First-principles data

Task: estimate the DFT (LDA) result for WVSn2S8 (space group C2/m) (+0.75% uniaxial strain along [010]).
Answer: DOS within ~0.4 eV of EF 0.468 states/eV per atom

Q: What does DFT-PBE give for monoclinic Re₂S₃Se (space group No. 6)?
A: The DOS within ~0.4 eV of EF is 0.297 states/eV per atom.

Task: estimate the DFT-PBEsol result for Tl-2201 (Tl-2201) (space group No. 139) (remark: doubtful).
Answer: DOS within ~0.4 eV of EF 0.118 states/eV per atom

Task: estimate the PW91 result for monoclinic ZrTi₇N₄ (space group No. 8) (+2% (001) biaxial strain).
Answer: DOS within ~0.4 eV of EF 0.565 states/eV per atom, strain-induced change in total energy 10.22 meV per atom and mean biaxial stress (tension positive) 6.339 GPa

Task: estimate the DFT-PBE result for spinel MgTi₂O₄ (-0.8% (001) biaxial strain).
Answer: DOS within ~0.4 eV of EF 0.578 states/eV per atom, strain-induced change in total energy 0.753 meV per atom and mean biaxial stress (tension positive) -1.504 GPa

Task: estimate the AM05 result for monoclinic Pb₉Si₇ (space group No. 8).
Answer: DOS within ~0.4 eV of EF 0.218 states/eV per atom

Q: What does AM05 give for cubic V₃O₄ (space group No. 227) (-2.4% (001) biaxial strain)?
A: The DOS within ~0.4 eV of EF is 0.873 states/eV per atom, the degree of spin polarisation around EF is 58.29 % and the largest single-site spin moment (m_max) is 2.166 μB.

Q: What does WC give for monoclinic Ti₂Ni₂GeSi (space group No. 11) (+0.5% (010) biaxial strain) (remark: doubtful: the average over energy may be far from the value at the Fermi level itself, and can even change the other way)?
A: The DOS within ~0.4 eV of EF is 0.553 states/eV per atom.